DFT-PBEsol predicts that La₂Cr₄Si₃GeC₂ [I4mm, tetragonal] has an energy of mixing from LaCr2Si2C and LaCr2Ge2C in the P4/mmm structure of -0.123 meV/atom, a Poisson's ratio (Hill average) of 0.196, a longitudinal speed of sound in a polycrystal of 7.057 km/s, a transverse speed of sound in a polycrystal of 4.338 km/s and an elastic Debye temperature of 587.4 K.
MACE-MPA-0 (machine-learned potential) predicts that La₂Cr₄SiGe₃C₂ [I4mm, tetragonal] has an energy of mixing from LaCr2Si2C and LaCr2Ge2C in the P4/mmm structure of 2.185 meV/atom.